VMnSi4 in #12, (100)-oriented surface, slab thickness = 3.8 Å; DFT (PBEsol); surface energy 2.34 J/m²
zinc-blende GaSb in #216, (110)-oriented surface, slab thickness = 4.3 Å; DFT (PBE) (remark: doubtful: it includes the strain energy of another functional's geometry); surface energy 0.38 J/m²